Formula & Space group & System & Functional & Remark & Surface energy σ [J m⁻²] & lab value \\
\hline
Ga$_5$As$_4$Sb(0 1 0) surface & #8 & 6.2-Å-thick slab & DFT (PBE) & - & 0.55 & - \\
PtAl & P4/mmm & (110) surface, 6.8 Å film & DFT (PBEsol) & doubtful: it includes the strain energy of another functional's geometry & 1.16 & - \\
Pb$_5$S$_2$Se$_3$(1 0 0) surface & #139 & 6.4-Å-thick slab & MACE-MPA-0 (machine-learned potential) & - & 0.42 & - \\
Sn2Si3CGe4 & Imm2 & (010) surface, 4.0 Å film & r2SCAN meta-GGA & doubtful: it includes the strain energy of another functional's geometry & 0.87 & - \\
argutite (germanium oxide) & - & (1 0 0) surface plane, 8.9-Å-thick slab & DFT (PBEsol) & - & 1.11 & - \\
Fe$_2$Mn(0001) surface & #164 & 7.3-Å-thick slab & MEAM (force field) & - & 2.08 & - \\
Ni$_2$CoMn(1 1 0) surface & #47 & 8.1-Å-thick slab & MEAM (force field) & not the ground state & 1.59 & - \\
SnSi$_2$CGe$_2$(0 1 0) surface & #8 & 5.5-Å-thick slab & DFT (PBE) & - & 0.81 & - \\
In$_3$P$_2$Sb(1 0 0) surface & #119 & 6.6-Å-thick slab & DFT (PBE) & - & 0.49 & - \\
Mo$_2$WTa(0 1 0) surface & #35 & 6.8-Å-thick slab & EAM (force field) & - & 2.22 & - \\
GaInNAs(11$\bar{2}$0) surface & #160 & 3.7-Å-thick slab & PBE+D3 & doubtful: it includes the strain energy of another functional's geometry & 0.15 & - \\
baddeleyite-type TiO2 & P21/c & (001) surface, 5.0 Å film & DFT (PBE) & - & 0.49 & TiO2 (rutile, P42/mnm): mean surface energy 2.2 J/m² (surface enthalpy) \\
Al$_3$Rh(1 1 0) surface & #123 & 4.0-Å-thick slab & r2SCAN meta-GGA & doubtful: it includes the strain energy of another functional's geometry & 1.61 & - \\
CuIr(1 1 0) surface & #123 & 11.3-Å-thick slab & DFT (PBE) & doubtful: it includes the strain energy of another functional's geometry & 2.12 & - \\
ZrSiC2 & R3m & (11-20) surface, 9.9 Å film & DFT (PBE) & - & 1.17 & - \\
V2Mn & P-3m1 & (0001) surface, 13.0 Å film & DFT-LDA & doubtful: it includes the strain energy of another functional's geometry & 3.29 & - \\